r2SCAN+U+rVV10 predicts that triclinic Cr3H9O15S2 (space group #1) has a m_h* (DOS) of 18 m0, an effective density of states in the valence band at 300 K of 2e+21 per cm³ and a spacing between the uppermost valence band and the next one of like spin of 0.01 eV. r2SCAN+U+rVV10 predicts that MnAuCl4 (space group C2/c) has a m_h* (DOS) of 10 m0, an effective density of states in the valence band at 300 K of 8.4e+20 per cm³ and a spacing between the uppermost valence band and the next one of like spin of 0.00 eV. r2SCAN+rVV10 gives monoclinic MoTe3 (space group #14) a m_h* (DOS) of 5.0 m0, an effective density of states in the valence band at 300 K of 2.8e+20 per cm³ and a spacing between the uppermost valence band and the next one of like spin of 0.00 eV. r2SCAN+rVV10 predicts that monoclinic BrClMg (space group #12) has a m_h* (DOS) of 6.2 m0, an effective density of states in the valence band at 300 K of 3.8e+20 per cm³ and an energy separation between the two highest valence bands of 0.00 eV. r2SCAN+rVV10 gives orthorhombic FI2In (space group #71) a m_h* (DOS) of 3.4 m0, an effective density of states in the valence band at 300 K of 1.6e+20 per cm³ and an energy separation between the two highest valence bands of 0.13 eV. r2SCAN+U+rVV10 gives monoclinic Cl4HMn (space group #15) a m_h* (DOS) of 8.1 m0, an effective density of states in the valence band at 300 K of 5.8e+20 per cm³ and a spacing between the uppermost valence band and the next one of like spin of 0.05 eV. r2SCAN+rVV10 gives monoclinic S3SnZr (space group #11) a m_h* (DOS) of 0.74 m0, an effective density of states in the valence band at 300 K of 1.6e+19 per cm³ and an energy separation between the two highest valence bands of 0.63 eV. r2SCAN+rVV10 predicts that YPoBr (space group Pmmn) has a m_h* (DOS) of 0.80 m0, an effective density of states in the valence band at 300 K of 1.8e+19 per cm³ and an energy separation between the two highest valence bands of 0.73 eV. r2SCAN+rVV10 gives RbH2ICl8 (space group P-1) a m_h* (DOS) of 12 m0, an effective density of states in the valence band at 300 K of 9.9e+20 per cm³ and an energy separation between the two highest valence bands of 0.23 eV. r2SCAN+U+rVV10 gives orthorhombic Cl7Mo2O2Tl (space group #59) a m_h* (DOS) of 7.5 m0, an effective density of states in the valence band at 300 K of 5.2e+20 per cm³ and a spacing between the uppermost valence band and the next one of like spin of 0.11 eV. r2SCAN+rVV10 gives monoclinic Br4PbSr (space group #10) a m_h* (DOS) of 2.2 m0, an effective density of states in the valence band at 300 K of 8.3e+19 per cm³ and an energy separation between the two highest valence bands of 0.67 eV. r2SCAN+rVV10 gives orthorhombic AsBeBr (space group #63) a m_h* (DOS) of 0.93 m0, an effective density of states in the valence band at 300 K of 2.3e+19 per cm³ and an energy separation between the two highest valence bands of 1.48 eV. r2SCAN+rVV10 gives orthorhombic ordered ZnBr0.5Cl1.5 (space group #25) a m_h* (DOS) of 3.8 m0, an effective density of states in the valence band at 300 K of 1.9e+20 per cm³ and an energy separation between the two highest valence bands of 0.74 eV. r2SCAN+rVV10 gives MgGa2Br4 (space group C2/m) a m_h* (DOS) of 3.0 m0, an effective density of states in the valence band at 300 K of 1.3e+20 per cm³ and an energy separation between the two highest valence bands of 0.78 eV. r2SCAN+rVV10 gives monoclinic Br2CdFIn (space group #11) a m_h* (DOS) of 2.8 m0, an effective density of states in the valence band at 300 K of 1.2e+20 per cm³ and an energy separation between the two highest valence bands of 0.00 eV. r2SCAN+rVV10 gives monoclinic GdI6Y (space group #5) a m_h* (DOS) of 1.5 m0, an effective density of states in the valence band at 300 K of 4.8e+19 per cm³, a spacing between the uppermost valence band and the next one of like spin of 0.02 eV and an energy spacing ΔE between the α- and β-spin valence-band tops of 0.06 eV. r2SCAN predicts that triclinic O2Te (space group #2) has a m_h* (DOS) of 6.6 m0, an effective density of states in the valence band at 300 K of 4.3e+20 per cm³ and an energy separation between the two highest valence bands of 0.22 eV. r2SCAN+rVV10 gives CaBiO2(NO3) (space group Imm2) a m_h* (DOS) of 10 m0, an effective density of states in the valence band at 300 K of 8.2e+20 per cm³ and an energy separation between the two highest valence bands of 0.13 eV. r2SCAN+rVV10 gives triclinic PtS4V (space group #1) a m_h* (DOS) of 3.0 m0, an effective density of states in the valence band at 300 K of 1.3e+20 per cm³ and a spacing between the uppermost valence band and the next one of like spin of 0.24 eV. r2SCAN+rVV10 predicts that weinschenkite (YPO4·2H2O) has a m_h* (DOS) of 12 m0, an effective density of states in the valence band at 300 K of 9.9e+20 per cm³ and an energy separation between the two highest valence bands of 0.00 eV. r2SCAN+rVV10 gives AsS2 (space group C2/m) a m_h* (DOS) of 1.2 m0, an effective density of states in the valence band at 300 K of 3.5e+19 per cm³ and an energy separation between the two highest valence bands of 0.03 eV. r2SCAN+rVV10 predicts that orthorhombic H3NaS (space group #26) has a m_h* (DOS) of 6.4 m0, an effective density of states in the valence band at 300 K of 4.1e+20 per cm³ and an energy separation between the two highest valence bands of 0.00 eV. r2SCAN+rVV10 gives orthorhombic AcClI2 (space group #63) a m_h* (DOS) of 4.5 m0, an effective density of states in the valence band at 300 K of 2.4e+20 per cm³ and an energy separation between the two highest valence bands of 0.00 eV. r2SCAN+rVV10 predicts that monoclinic PtS4Ti (space group #10) has a m_h* (DOS) of 1.4 m0, an effective density of states in the valence band at 300 K of 4.1e+19 per cm³ and an energy separation between the two highest valence bands of 0.08 eV. r2SCAN+U+rVV10 predicts that FeSb2O3Br2 (space group P-1) has a m_h* (DOS) of 7.7 m0, an effective density of states in the valence band at 300 K of 5.3e+20 per cm³ and a spacing between the uppermost valence band and the next one of like spin of 0.00 eV. r2SCAN+rVV10 gives monoclinic In2Te5 (space group #12) a m_h* (DOS) of 1.3 m0, an effective density of states in the valence band at 300 K of 3.5e+19 per cm³ and an energy separation between the two highest valence bands of 0.21 eV. r2SCAN+rVV10 gives orthorhombic ordered IrSBr0.5Cl0.5 (space group #25) a m_h* (DOS) of 0.44 m0, an effective density of states in the valence band at 300 K of 7.4e+18 per cm³ and an energy separation between the two highest valence bands of 0.78 eV. r2SCAN+rVV10 predicts that monoclinic C10H8Dy2N4O14S (space group #15) has a m_h* (DOS) of 3.8 m0, an effective density of states in the valence band at 300 K of 1.9e+20 per cm³ and an energy separation between the two highest valence bands of 0.00 eV. r2SCAN+rVV10 gives ScTeCl (space group Pmmn) a m_h* (DOS) of 0.81 m0, an effective density of states in the valence band at 300 K of 1.8e+19 per cm³ and an energy separation between the two highest valence bands of 1.02 eV. r2SCAN+rVV10 gives schmitterite (O5TeU) (space group #57) a m_h* (DOS) of 7.6 m0, an effective density of states in the valence band at 300 K of 5.2e+20 per cm³ and an energy separation between the two highest valence bands of 0.00 eV. r2SCAN+rVV10 gives orthorhombic Fe3SeTe2 (space group #35) a m_h* (DOS) of 1.6 m0, an effective density of states in the valence band at 300 K of 5.1e+19 per cm³ and a spacing between the uppermost valence band and the next one of like spin of 0.15 eV. r2SCAN+rVV10 predicts that orthorhombic Bi5Nb3O15 (space group #30) has a m_h* (DOS) of 6.2 m0, an effective density of states in the valence band at 300 K of 3.9e+20 per cm³ and an energy separation between the two highest valence bands of 0.00 eV.